Simulation summary

Si-Si bond cleavage in Si(SiH3)(OH)2-SiH3 (a cluster model of silicon) by HF in aqueous solution (associative pathway, 2 additional explicit waters, etchant concentration 1 mol/L) was studied in r2SCAN-D4/SMD//B3LYP-D4 (remark: this method missed its lab check; the change with temperature is unreliable), where its common logarithm of the transition-state theory (TST) rate per bond per second in 1 molar etchant at 80 °C equals 0.5.
Within r2SCAN molecular dynamics, the recoil ejection of AlF2 from the surface of fluorinated α-Al2O3(0001), with 15.3 bridging F per nm², then modified (O replaced by 2 F: 1.5 per nm²) (individual trajectory after a 11.42 eV surface-normal kick toward the vacuum on AlF2 as a whole, linked to the slab by 3 Al–F bonds, its Al located 1.10 Å below the uppermost atom, 1.37 nm² cell at 0 K) is found to have a Δz of AlF2 at 9.11 fs of 0.52 Å, a Δz of AlF2 at 19.09 fs of 1.03 Å, a Δz of AlF2 at 30.23 fs of 1.53 Å, a Δz of AlF2 at 43.05 fs of 2.02 Å, a Δz of AlF2 at 57.64 fs of 2.51 Å and a Δz of AlF2 at 76.83 fs of 3.06 Å.
An O atom (bonded to 1 In and 2 Ga at 1.85 to 2.08 Å) in non-crystalline In-Ga oxide of metal composition In:Ga = 1:1 (melt-quench model no. 6, without defects) was studied in r2SCAN with semicore states (remark: such values missed their lab check; a learned potential made the glass), where its nuclear quadrupole coupling constant C_Q of ¹⁷O equals 4.97 MHz.
the reaction Cu(hfac)(cod)* → Cu(CF3C(O)CC(CF3)O)(cod)* + H* on Al/Cu-terminated θ-CuAl2(101) (cod: 1,5-cyclooctadiene, hfac: hexafluoroacetylacetonate) was studied in RPBE//rev-vdW-DF2 (remark: the surface itself rearranges; the barrier may be too low, as DFT didn't follow the whole path; a much lower path may exist; it probably has a faster way to split), where its reaction barrier measured from the adsorbed reactant equals 1.82 eV and its transition-state energy referenced to the vapour-phase reactant equals 1.56 eV.
A Ga atom (bonded to 4 O; 3.66 Å from the defect) at an O vacancy (charge +2; the missing O was bonded to 2 Ga and 1 Zn; nearest metals Ga at 2.0 Å, Ga at 2.4 Å, Zn at 2.7 Å, Ga at 3.5 Å and Ga at 3.7 Å) in non-crystalline Ga-Zn oxide of metal composition Ga:Zn = 1:1 was studied in LAK on r2SCAN geometries (remark: such values missed their lab check; a learned potential made the glass), where its ⁷¹Ga quadrupolar coupling constant C_Q equals -20.4 MHz.
Cu on Si's site in 4H-SiC (P63mc) (4H polytype, hexagonal (h) Si site, charge -2, 1 unpaired electron) was studied in DFT-HSE06 (remark: rough, as its electronic state depends on the k-points), where its Cu–C interatomic distance (2 closest C neighbours) equals 2.01 Å, its harmonic copper–carbon stretch constant for the 2 closest carbon atoms equals 5.8 eV/Å², its 3rd to 4th shortest Cu–C interatomic distance equals 2.02 Å and its Cu–C stretching force constant for the 3rd to 4th nearest C atoms equals 5.6 eV/Å².
Within DFT-r2SCAN, 4H-SiC (P63mc) doped with oxygen to 3.0×10²¹ cm⁻³ (6.25% of the silicon sites) (charge-neutral periodic doping, quasicubic site bonded to 4 carbon atoms, cell fixed to the undoped r2SCAN lattice, dopant site symmetry m, no spin-orbit interaction) (remark: not checked against measurements; the structure may be peculiar to so small a cell; another form is close in energy, and other methods may prefer it; the valence band edge is ill-defined) is found to have a theoretical mean energy of the O p level in the gap above the valence band edge of 0.19 eV, a theoretical bottom of the O p in-gap level, above E_VBM of -0.06 eV, a theoretical E_top(O p gap level) − E_VBM of 0.52 eV, an occupation of the in-gap O p state of 100 % and a fraction of the O p level in the band gap residing on O of 34 %.
Within r2SCAN + one-dimensional multiphonon theory with HSE06 coupling, a vacancy of S in zinc-blende ZnS (F-43m) (net spin 0 μB at charge +2 and 1 μB at charge +1) (remark: one charge is never the lowest (negative U); other routes probably dominate; such values missed their lab check badly, and real capture can be far faster) is found to have a direct MPE hole capture cross section at 300 K (initial charge +1) of 1.7e-22 cm².
SrF2 (Fm-3m, No. 225) (C1 fluorite lattice, fully relaxed shear along [100] on the (001) plane) was studied in RPBE (remark: past the first instability in r2SCAN), where its shear stress based on instantaneous area at a shear strain γ of 28% equals 5.66 GPa, its shear stress based on instantaneous area at a shear strain γ of 31.5% equals 6.03 GPa, its shear stress based on instantaneous area at a shear strain γ of 35% equals 6.25 GPa, its shear stress based on instantaneous area at a shear strain γ of 38.5% equals 6.33 GPa, its shear stress based on instantaneous area at a shear strain γ of 42% equals 6.27 GPa and its shear stress based on instantaneous area at a shear strain γ of 45.5% equals 6.12 GPa.
Within r2SCAN+rVV10//rev-vdW-DF2, the elementary step HCHO* → CH2* + O* on Cl-covered Ir(111) with 7.8 preadsorbed Cl atoms per nm² (slab cell with a surface area of 1.03 nm²) (remark: the same calculation in rev-vdW-DF2 missed its lab check on clean surfaces' barriers; the layer rearranges into a higher form than its reference, and a lower one may exist; an adsorbed state may be short-lived; the barrier may be too high, as the path starts above the reactants' lowest state; the search may have missed a lower arrangement of the layer; a lower path, on which other bonds change too, may exist) is found to have a reaction barrier measured from the adsorbed reactant of 2.36 eV.
Within DFT-HSE06, nitrogen on the oxygen site with added hydrogen near the interface of a-HfO2 on a-In3GaZn2O8 (6.4 angstroms inside the In3GaZn2O8 (amorphous) from interface 1) (remark: one site in one model; includes a wider rearrangement of the stack; its depth differs with its charge; the passivant doesn't stay bonded at the defect; not checked against measurements) is found to have an energy to release H to an interstitial site 6.3 Å into amorphous In3GaZn2O8, Fermi level at the VBM of amorphous In3GaZn2O8 of -0.71 eV and a hydrogen binding energy with respect to interstitial H 6.3 Å into amorphous In3GaZn2O8 (positive = bound), Fermi level in the middle of the amorphous In3GaZn2O8 band gap of -0.09 eV.
Within HSE06 on r2SCAN geometries, an O atom (bonded to 1 In and 3 Zn; to 2 In and 2 Zn without the defect; 3.66 Å from the defect) at an O vacancy holding one H (charge -1; as H on metal; the missing O was bonded to 3 In; nearest metals In at 1.7 Å, In at 2.3 Å, In at 2.5 Å, In at 3.0 Å and In at 3.0 Å) in non-crystalline In-Zn oxide of metal composition In:Zn = 2:1 (remark: such values missed their lab check; a learned potential made the glass; the structure isn't a minimum in HSE06; it may ionize in a larger cell; metals trap two of the electrons, and in HSE06 such forms are almost never as stable as charge +1) is found to have a nuclear quadrupole coupling constant C_Q of ¹⁷O of 4.21 MHz.
Within r2SCAN+rVV10, Si DB with Si_2O backbonding near the Al2O3/Si(001) interface (0.6 Å into the Si from interface 2, the lower (001) face of Si against Al2O3, total charge 0, reaction: Si• + HF → Si-F + H) (remark: one path at one site in one model; the released atom ends up bonded, not free; an end point may not be fully relaxed; more than one step, with one saddle converged; not checked against measurements) is found to have an energy of the transition state relative to the final state of 1.83 eV.
An O atom (neighbours Zn at 1.93 Å (which has 4 O), In at 2.09 Å (6 O), In at 2.13 Å (5 O); 2.51 Å from the defect) at an O vacancy with one H 2.6 Å away (charge -1; as H on metal; the missing O was bonded to 2 In and 2 Zn; the metals nearest to the vacant site are Zn at 1.6 Å, In at 1.9 Å, In at 2.1 Å, Zn at 2.5 Å and Zn at 3.5 Å) in amorphous In-Ga-Zn oxide (In:Ga:Zn = 2:1:1) was studied in DFT-r2SCAN (remark: such values missed their lab check; a learned potential made the glass; metals trap two of the electrons, and in HSE06 such forms are almost never as stable as charge +1), where its nuclear quadrupole coupling constant C_Q of ¹⁷O equals 4.30 MHz and its quadrupolar asymmetry equals 0.26.
Within LAK on r2SCAN geometries, a Zn atom (bonded to 4 O; 3.30 Å from the defect) at interstitial H (charge -1; as H on metal; nearest metals Zn at 1.6 Å, Zn at 1.9 Å, Zn at 2.1 Å, Zn at 3.0 Å and Zn at 3.1 Å) in amorphous In-Zn oxide (In:Zn = 1:5) (remark: such values missed their lab check; a learned potential made the glass; usually not the lowest form at this charge) is found to have a ⁶⁷Zn NMR quadrupolar coupling parameter C_Q of -21.7 MHz.
an O vacancy near the interface of amorphous Al2O3 on SnO(001) (1.5 Å into the amorphous Al2O3 from interface 2, at a site bonded to 3 Al, Fermi level at the VBM of SnO, against O2 molecules) was studied in HISS (remark: one site in one model; a lower structure may be missing; not checked against measurements), where its defect formation energy in charge state +2 equals 7.28 eV.